ZrPt<sub>2</sub>SSe<sub>5</sub> (space group P3m1, trigonal) by GFN1-xTB (tight binding) (remark: doubtful: it relaxed to a cell whose proportions differ from the given one's by over 8%) → average DOS within approximately ±0.2 eV of the Fermi level 0.751 states/eV per atom
TlCdAsCl<sub>6</sub> (space group P312, trigonal) by DFT (r2SCAN) → average volume per atom 30.1 Å³/atom
GaTaSe4 (space group P2/c), on the lattice of InTaSe4 by HSEsol → calculated band-gap energy 0.53 eV
RbSrCaO6I (space group R3), at 2.5 GPa by DFT (r2SCAN) (remark: without LO-TO splitting) → top zone-centre optical mode 740 cm⁻¹
AlBAs<sub>2</sub> (space group R3m, rhombohedral), -1% biaxial strain in the (0001) plane by DFT (PBEsol) → lattice parameter along the a axis 3.640 Å, c lattice constant 18.69 Å, crystallographic density D<sub>x</sub> 4.357 g/cm^3, nearest-neighbor distance averaged over all atoms 2.172 Å, shortest Al nearest-neighbour distance 2.348 Å, longest Al–X distance (X = first-shell neighbor) 2.467 Å
Al<sub>2</sub>ScSn (space group P4/mmm, tetragonal), on the lattice of Mg2ScSn by SOGGA → average DOS within approximately ±0.2 eV of the Fermi level 0.524 states/eV per atom
Sr<sub>2</sub>Ag<sub>2</sub>AsPO<sub>8</sub> (space group Amm2, orthorhombic) by SOGGA11 → average electronic part of the relative permittivity 3.212, direction-averaged n(0) 1.792
RbMg<sub>4</sub>Sb<sub>3</sub> (space group P4/mmm, tetragonal), at 2 GPa by MACE-MPA-0 (machine-learned potential) (remark: without LO-TO splitting) → top zone-centre optical mode 259 cm⁻¹
Y6Cd2AlIn3 (space group I4mm) by PET-MAD-S 1.6 (machine-learned potential) → compression modulus 58 GPa
LiZrRuBi (space group F-43m) by DFT (r2SCAN) → crystallographic density D<sub>x</sub> 9.700 g/cm^3, nearest-neighbor distance averaged over all atoms 2.831 Å, lattice parameter along the a axis 6.539 Å, mean distance between the bismuth site and the 8 closest atoms 2.831 Å
Ag<sub>3</sub>PdAl<sub>3</sub> (space group I4mm, tetragonal) by DFT (PBEsol) → average DOS within approximately ±0.4 eV of the Fermi level 0.280 states/eV per atom, Γ-point frequency of the computational cell's topmost phonon branch 317.1 cm⁻¹
YNi3Au2 (space group P6/mmm), on the lattice of YNi3Cu2 by hybrid DFT (HSE06) → average DOS within approximately ±0.2 eV of the Fermi level 0.296 states/eV per atom, DOS spin polarization near E<sub>F</sub> 13.60 %, largest on-site spin moment 0.705 μ_B
Li<sub>5</sub>BiF<sub>8</sub> (space group C2/m, monoclinic) by DFT (r2SCAN) → average volume per atom 11.3 Å³/atom
BaRh<sub>2</sub>B<sub>2</sub> (space group I4/mmm, tetragonal) by OFR2 (remark: doubtful: it includes the strain energy of another functional's geometry) → heat of formation -0.56 eV atom⁻¹
V<sub>2</sub>NbSi<sub>2</sub> (space group P4/mbm, tetragonal) by DFT (LDA) → average volume per atom 13.5 Å³/atom
SrPtTeO<sub>6</sub> (space group P312, trigonal) by DFT (r2SCAN) → heat of formation -1.57 eV atom⁻¹